{"compound": "CH on O-precovered Ir(111) (5.8 O/nm²)", "system": "1.03 nm² surface supercell", "method": "RPBE//rev-vdW-DF2", "remark": "the same calculation in rev-vdW-DF2 missed its lab check on clean surfaces", "formation energy (against CH4(g) and H2(g)) [eV]": 1.33, "change in adsorption energy from the clean surface (positive if weaker) [eV]": 0.51}
{"compound": "cyclo-C(CC)CCHCHCHCH_ads at the Mo(111) surface", "method": "optB88-vdW//rev-vdW-DF2", "remark": "the same calculation in rev-vdW-DF2 missed its lab check", "formation energy (against CH4(g) and H2(g)) [eV]": 7.17}
{"compound": "Al(N(CH3)2)(C2H5) adsorbed on Al/Sc-terminated Al3Sc(111)", "method": "rev-vdW-DF2", "remark": "this method missed its lab check", "formation energy (against Al(s), CH4(g), NH3(g) and H2(g)) [eV]": 1.51}
{"compound": "Ni(Me-amd) adsorbed on Al/Ni-terminated NiAl(110) precovered with 4.9 CN per nm²", "system": "1.64 nm² cell, Me-amd: N,N'-dimethylacetamidinate", "method": "optB88-vdW//rev-vdW-DF2", "remark": "the same calculation in rev-vdW-DF2 missed its lab check on clean surfaces", "formation energy (against Ni(s), CH4(g), NH3(g) and H2(g)) [eV]": 2.99}
{"compound": "cyclo[CH(Si)CHCHCHCH] adsorbed on Ni/Si-terminated NiSi(111)", "method": "rev-vdW-DF2", "remark": "this method missed its lab check", "formation energy (against SiH4(g), CH4(g) and H2(g)) [eV]": 4.17}
{"compound": "adsorbed SiCH2CHCH2 on Si-terminated NiSi2(111)", "method": "rev-vdW-DF2", "remark": "this method missed its lab check", "formation energy (against CH4(g), SiH4(g) and H2(g)) [eV]": 2.12}
{"compound": "RuH2(PF3) adsorbed on Ru/Si-terminated CsCl-type RuSi(110)", "method": "r²SCAN+rVV10//rev-vdW-DF2", "remark": "the same calculation in rev-vdW-DF2 missed its lab check", "formation energy (against Ru(s), HF(g), PH3(g) and H2(g)) [eV]": -2.89}
{"compound": "C2 adspecies on the Si-terminated (011) surface of PtSi (cell axes b < a < c)", "method": "rev-vdW-DF2", "remark": "this method missed its lab check", "formation energy (against CH4(g) and H2(g)) [eV]": 5.06}
{"compound": "CH2C(O)CHC(CH2)O on O-precovered Rh(111) (6.0 O/nm²)", "system": "1.01 nm² surface supercell", "method": "r²SCAN+rVV10//rev-vdW-DF2", "remark": "the same calculation in rev-vdW-DF2 missed its lab check on clean surfaces; the slab's lower magnetic state isn't used", "formation energy (against CH4(g), H2O(g) and H2(g)) [eV]": 5.51, "change in adsorption energy from the clean surface (positive if weaker) [eV]": 0.75}
{"compound": "F occupying the oxygen site in amorphous 10:1:1 In-Ga-Zn oxide", "system": "oxygen position formerly bound to gallium (1.87 Å) and indium (2.19, 2.31 Å), electron chemical potential at the CBM, atomic references ½F2 and ½O2", "method": "HSE06 hybrid DFT", "remark": "a learned potential made the glass; not checked against measurements; one site in one model; includes a lasting rearrangement of the glass", "formation energy (charge -1) [eV]": 1.49}
{"compound": "Cl dopant at the O site of amorphous In-Zn-O with cation ratio In:Zn = 2:1", "system": "O site with In nearest neighbors at 2.07, 2.15, 2.23 and 2.52 Å before doping, E_C − E_F = 0, energies referred to ½Cl2 and ½O2", "method": "DD-PBE0", "remark": "a learned potential made the glass; not checked against measurements; one site in one model; includes a lasting rearrangement of the glass", "formation energy (charge +1) [eV]": 1.23}
{"compound": "Cl occupying the oxygen site in amorphous 1:3:6 In-Ga-Zn oxide", "system": "O site with bonds to Ga (1.82, 1.83 Å) and Zn (1.98 Å) before defect formation, ε_F at the CBM, μ = ½E(Cl2) and ½E(O2)", "method": "r2SCAN meta-GGA", "remark": "a learned potential made the glass; not checked against measurements; one site in one model; the ion has left its site, so it's more like an interstitial near a neutral vacancy", "formation energy (charge -1) [eV]": 2.92}
{"compound": "N occupying the oxygen site in amorphous 2:1:3 In-Ga-Zn oxide", "system": "oxygen position formerly bound to gallium (1.89 Å) and indium (2.09, 2.19 Å), electron chemical potential at the CBM, atomic references ½N2 and ½O2", "method": "HSE06 hybrid DFT", "remark": "a learned potential made the glass; not checked against measurements, and a related check on crystals missed; a single hole may be bound too weakly; one site in one model; may include the glass's own relaxation", "formation energy (charge 0) [eV]": 4.45}
{"compound": "Al(Me-amd)(CH3) adsorbed on Al-terminated θ-CuAl2(001) precovered with 8.2 N per nm²", "system": "1.46 nm² cell, Me-amd: N,N'-dimethylacetamidinate", "method": "RPBE//rev-vdW-DF2", "remark": "the same calculation in rev-vdW-DF2 missed its lab check on clean surfaces; the surface itself rearranges; the search may have missed a lower arrangement of the layer; may include a further rebuilding of the surface", "formation energy (against Al(s), CH4(g), NH3(g) and H2(g)) [eV]": 4.69}
{"compound": "interstitial chlorine in amorphous indium gallium oxide (In:Ga = 2:1)", "system": "at a site where it rests at charge -1 as a chloride ion, with Cl bonded to Ga at 2.51 Å, Fermi level at the conduction band minimum, against ½Cl2", "method": "DD-PBE0", "remark": "a learned potential made the glass; not checked against measurements; one site in one model", "formation energy (charge -1) [eV]": -0.44}
{"compound": "SiCl3 adsorbed on Si-terminated tetragonal MoSi2(112) precovered with 3.2 CH per nm²", "system": "1.24 nm² surface supercell", "method": "optB88-vdW//rev-vdW-DF2", "remark": "the same calculation in rev-vdW-DF2 missed its lab check on clean surfaces", "formation energy (against HCl(g), SiH4(g) and H2(g)) [eV]": -3.91}